Simulation summary

amorphous InGaZnO4 with 6.9 OH per nm², etch step HF(g) → F (on 1 In) + H (on 1 O) (HF splitting its H-F bond, starting over Zn and O), 1.16 nm² cell
functional: HSE06-D3(BJ)//r2SCAN+rVV10
remark: not checked against measurements; one patch of a glass that a learned potential made; the surface is metastable, as it has a lower form
activation barrier (from the adsorbed state): 0.22 eV
transition-state energy (relative to the separated reactants): -0.57 eV
reverse barrier: 0.18 eV